Simulation summary

crystal, case, theory, remark, shortest Y–O bond length [Å], longest Y-O bond distance [Å], distance from Y to the nearest O atom of the adsorbate [Å], maximum Y–O bond distance to the adsorbate [Å]
adsorbate-free Y2O3(111) in the bixbyite structure, "surface Y atom (bonded to 5 O, and to 2 O of the adsorbate; 1.1 Å below the adsorbate-free surface's top heavy atom) beside reacted hexafluoroacetylacetone (enol) (split into C5HF6O2 (on Y) and H (on O)), surface coverage 0.52 nm⁻²", r2SCAN+rVV10, other products may be lower, 2.22, 2.34, 2.46, 2.55